Computed values

Within r²SCAN with HSE06 band edges, a S dopant on an O site (SO) in C-type La2O3 (remark: r2SCAN misplaces the host's 4f levels; the host's gap may be too narrow) is found to have a transition level above valence band (+2/0) of 1.70 eV and a transition level below conduction band (+2/0) of 3.22 eV.

Within HISS, a substitutional Se dopant neighboring a Ni interstitial (Se_{Si}–Ni_{i}) in diamond cubic Si [Fd-3m] (net spin 0 μB at charge +2 and 1 μB at charge +1) (remark: this method missed its lab check) is found to have a transition level above valence band (+2/+1) of 0.74 eV and a transition level below conduction band (+2/+1) of 0.68 eV.

Within hybrid DFT (HSE06), a substitutional Ce atom in diamond-cubic Ge (remark: an unsure finite-size correction; spin-orbit coupling matters here, and is left out; less sure for a partly filled d or f shell; a charge may not be stable; not converged with the cell's size; this method missed its lab check) is found to have a transition level above valence band (+1/0) of 0.07 eV, a transition level below conduction band (+1/0) of 0.69 eV, a transition level above valence band (0/-1) of 0.25 eV and a transition level below conduction band (0/-1) of 0.51 eV.

Ag on Zr's site in Pb2ZrTiO6 [R3m] was studied in DD-RSH-CAM (remark: less sure for a partly filled d or f shell; a charge may not be stable), where its transition level above valence band (+4/+3) equals 0.25 eV and its transition level below conduction band (+4/+3) equals 4.16 eV.

A substitutional Al dopant neighboring a monovacancy (AlC–VC) in diamond (C) (net spin 1 μB at charge -2 and 0 μB at charge -3) was studied in hybrid DFT (HSE06) (remark: an unsure charge correction), where its transition level above valence band (-2/-3) equals 3.69 eV and its transition level below conduction band (-2/-3) equals 1.60 eV.

A W interstitial (W_{i}) in ferroelectric TaLiO3 was studied in DD-RSH-CAM (remark: a lower state may be missing; spin-orbit coupling matters here, and is left out; less sure for a partly filled d or f shell; the guest may have taken a host atom's site; this method missed its lab check), where its transition level above valence band (+2/0) equals 5.30 eV and its transition level below conduction band (+2/0) equals 1.24 eV.

Within hybrid DFT (HSE06), interstitial Au in zinc-blende ZnS [F-43m] (remark: a lower state may be missing; spin-orbit coupling matters here, and is left out; less sure for a partly filled d or f shell; a charge may not be stable; the host's gap may be too narrow; this method missed its lab check) is found to have a transition level above valence band (+1/0) of 3.02 eV, a transition level below conduction band (+1/0) of 0.35 eV, a transition level above valence band (0/-1) of 3.08 eV and a transition level below conduction band (0/-1) of 0.30 eV.

Within HSE06 + a hydrogenic model with r²SCAN's band mass, interstitial Li in rhombohedral Bi2Te3 [R-3m] (remark: a lower state may be missing; spin-orbit coupling matters here, and is left out; this method missed its lab check) is found to have a transition level above valence band (+1/0) of 0.86 eV and a transition level below conduction band (+1/0) of 0.00 eV.

Within HISS, a Ba dopant on a Hf site neighboring an O vacancy (BaHf–VO) in monoclinic HfO2 [P21/c] (on the O site with 3 Hf neighbours at a mean 2.08 Å, net spin 0 μB at charge +2 and 1 μB at charge +1) (remark: one charge is never the lowest (negative U); this method missed its lab check) is found to have a transition level above valence band (+2/+1) of 1.70 eV and a transition level below conduction band (+2/+1) of 4.87 eV.

A C dopant on a Si site (CSi) in α-Si3N4 (on the 6c site with 4 N neighbours at a mean 1.74 Å) was studied in DD-RSH-CAM, where its transition level above valence band (+1/0) equals 1.15 eV and its transition level below conduction band (+1/0) equals 6.11 eV.

Within DD-r²SCAN, a Ge vacancy neighboring an O interstitial (V_{Ge}–O_{i}) in zinc-blende Si0.5Ge0.5 [F-43m] (an ordered alloy, net spin 1 μB at charge -1 and 0 μB at charge -2) (remark: the same atoms are lower as another defect) is found to have a transition level above valence band (-1/-2) of 0.83 eV and a transition level below conduction band (-1/-2) of 0.27 eV.

Pd on Mg's site in MgO [Fm-3m] (net spin 1 μB at charge +1 and 2 μB at charge 0) was studied in DFT (r2SCAN) (remark: this method missed its lab check), where its transition level above valence band (+1/0) equals 1.61 eV and its transition level below conduction band (+1/0) equals 4.08 eV.

In experiments on ZnSe (F-43m), the defect level above the valence band is 550 meV (for Au, acceptor, approximate value, photoluminescence). An Au dopant on a Zn site (AuZn) in zinc-blende ZnSe [F-43m] (net spin 1 μB at charge 0 and 0 μB at charge -1) was studied in DD-r²SCAN, where its transition level above valence band (0/-1) equals 0.87 eV and its transition level below conduction band (0/-1) equals 1.94 eV.

Within DD-r²SCAN, a N dopant on a C site neighboring a C vacancy (NC–VC) in 4H-SiC [P63mc] (on the hexagonal site of C and the quasi-cubic site of C, net spin 0 μB at charge +1 and 1 μB at charge 0, in a metastable form at charge 0) is found to have a transition level above valence band (+1/0) of 2.28 eV and a transition level below conduction band (+1/0) of 1.22 eV.

Within HSE06 (relaxed in HSE06), O interstitial defect in amorphous InGaZnO4, cooling rate = 270 K/ps (at a site where it rests at charge 0 as a peroxide ion, with O bonded to In at 2.15 Å, In at 2.21 Å, Zn at 2.36 Å, and O bonded to Zn at 1.99 Å, Zn at 2.12 Å) (remark: a learned potential made the glass; not checked against measurements, and a related check on crystals missed; one site in one model) is found to have a transition level above valence band (0/-2) of 1.62 eV.

Within DD-r²SCAN, a N dopant on a P site neighboring a Ga vacancy (NP–VGa) in zinc-blende GaP (in its lowest form at each charge) (remark: not checked against measurements) is found to have a transition level above valence band (-1/-2) of 0.81 eV, a pressure coefficient of the transition level's height above the valence band (-1/-2) of -6 meV/GPa and a pressure coefficient of the transition level's depth below the conduction band (-1/-2) of -12 meV/GPa.